DFT results

Calculations on silicon at the Σ11 [1-10](332) symmetrical tilt grain boundary in body-centered cubic tungsten (1.06 solute atoms per nm²) with RPBE (remark: the same calculation in r2SCAN missed its lab check) yield a segregation energy at the most favorable segregation site, referenced to the lowest-energy bulk W site (negative means segregation is favorable) of -1.16 eV.